[r2SCAN meta-GGA] hexagonal NbCrGaC(11-20) slab in P6_3mc, No. 186, 6.0 Å film: surface energy = 2.4 J/m2
[r2SCAN+rVV10] monoclinic Ti2Pt3Zn(100) slab in C2/m, No. 12, 8.2 Å film (remark: doubtful: it includes the strain energy of another functional's geometry): surface energy = 2.3 J/m2
[r2SCAN meta-GGA] hexagonal TiCoAl(10-10) slab in P6_3/mmc, No. 194, 3.6 Å film: surface energy = 2.2 J/m2
[PET-OMat-S (machine-learned potential)] orthorhombic Ta3Mo(100) slab in Pmma, No. 51, 9.2 Å film: surface energy = 2.4 J/m2
[SevenNet-0 (machine-learned potential)] monoclinic Pd3AuCu(001) slab in C2/c, No. 15, 6.7 Å film: surface energy = 1.2 J/m2
[r2SCAN+D3(BJ)] cubic SrSnF6(001) slab in Fm-3m, No. 225, 4.4 Å film: surface energy = 0.4 J/m2
[HSE06 hybrid DFT] K2SiH6 in P-3m1, (11-20) surface, 10.6 Å film: surface energy = 0.4 J/m2
[rev-vdW-DF2] orthorhombic WHg2TlF6(001) slab in Immm, No. 71, 9.7 Å film (remark: doubtful: it includes the strain energy of another functional's geometry): surface energy = 0.1 J/m2
[PBEsol+SOC] monoclinic Tl2ReCl2Br4(110) slab in C2/m, No. 12, 11.5 Å film (remark: not the ground state; doubtful: it includes the strain energy of another functional's geometry): surface energy = 0.0 J/m2
[MACE-MPA-0 (machine-learned potential)] MoCo3Si5 in P3m1, (11-20) surface, 7.5 Å film: surface energy = 1.8 J/m2
[r2SCAN-L] Ti2Rh in I4/mmm, (001) surface, 14.5 Å film (remark: doubtful: it includes the strain energy of another functional's geometry): surface energy = 2.7 J/m2
[DFT (PBEsol)] ScCuOS in P4/nmm, (100) surface, 7.2 Å film (remark: doubtful: the cells may differ in a second way, such as a distortion that only some of them made, so their differences needn't come from the stated change): surface energy = 0.8 J/m2
[TM] rhombohedral CaYSeS(11-20) slab in R3m, No. 160, 4.0 Å film (remark: doubtful: it includes the strain energy of another functional's geometry): surface energy = 1.0 J/m2
[PBEsol+D3(BJ)] hexagonal AgIn3(11-20) slab in P-6m2, No. 187, 9.7 Å film (remark: doubtful: it includes the strain energy of another functional's geometry): surface energy = 0.8 J/m2
[HISS] monoclinic Pb7Se6Te(100) slab in C2/m, No. 12, 13.6 Å film (remark: doubtful: it includes the strain energy of another functional's geometry): surface energy = 0.2 J/m2
[r2SCAN+SOC] cubic CaYAuGe(110) slab in F-43m, No. 216, 5.0 Å film: surface energy = 0.8 J/m2